Simulation summary

We ran BEEF-vdW on monoclinic Sr2AgPdNi4Au4 (space group C2, no. 5) (remark: doubtful: it includes the strain energy of another functional's geometry) and found that its energy of mixing from Sr2AgPdAu8 and Sr2AgPdNi8 in the P-6m2 structure is 6.132 meV/atom.